Calculated properties

Formula & Space group & Theory & Energy of formation [eV/atom] \\
\hline
In5Sc3N8 & P-4 & SevenNet-l3i5 (machine-learned potential) & -0.6 \\